First-principles data

InAl3PSb3 (R3m), -2% uniaxial strain along [11-20] | r2SCAN meta-GGA | strain-induced change in total energy 3.194 meV per atom | tension-positive uniaxial stress -1.813 GPa
trirutile-type MgBi2O6, uniaxially strained by +3% along [001] | PET-OMat-S+D3(BJ) (machine-learned potential) | strain-induced change in total energy 6.930 meV per atom | tension-positive uniaxial stress 5.607 GPa
RbAg2RhF6 (R-3), +1.6% equibiaxial strain in (11-20), other strain components zero | r²SCAN+D3(BJ)-ATM+SOC | strain-induced change in total energy 2.250 meV per atom | avg. in-plane stress (+ = tension) 1.341 GPa
Sc2ZnSnO6 (R3), +2% uniaxial strain along [0001], other dimensions held | r2SCAN meta-GGA | strain-induced change in total energy 3.394 meV per atom | tension-positive uniaxial stress 4.613 GPa
lithium hydrogen selenide (Cc), +1.6% uniaxial deformation along [001], cell otherwise fixed | optB88-vdW | strain-induced change in total energy 0.442 meV per atom | tension-positive uniaxial stress 0.512 GPa
ordered Mg0.75Zn0.25O (Cmmm), (001) biaxial strain, ε = +3.6% | rigid-ion Morse (force field) | strain-induced change in total energy 24.78 meV per atom | avg. in-plane stress (+ = tension) 11.14 GPa
Ag2ZnSiS4 (Pc), -2% uniaxial strain along [001] | MACE-MPA-0 (machine-learned potential) | strain-induced change in total energy 1.240 meV per atom | tension-positive uniaxial stress -0.901 GPa
Ti3Pd5 (P4/mmm), (110) biaxial strain, ε = -0.8% | HSE06 hybrid DFT | strain-induced change in total energy 2.018 meV per atom | avg. in-plane stress (+ = tension) -2.743 GPa
InAl7N5AsP2 (Pm), +2% uniaxial deformation along [010], cell otherwise fixed | DFT (PBEsol) | strain-induced change in total energy 3.348 meV per atom | tension-positive uniaxial stress 3.863 GPa
ordered In0.8Al0.2N (Imm2), uniaxially strained by -1.2% along [010] | DFT (PBEsol) | strain-induced change in total energy 1.135 meV per atom | tension-positive uniaxial stress -2.122 GPa
MgSO4 (I-4), +0.5% uniaxial strain along [001] | DFT (PBEsol) | strain-induced change in total energy 0.001 meV per atom | tension-positive uniaxial stress 0.079 GPa
CdAlSbSe (R3m), -3% biaxial strain in the (0001) plane, other dimensions held | MS2 | strain-induced change in total energy 21.85 meV per atom | avg. in-plane stress (+ = tension) -4.284 GPa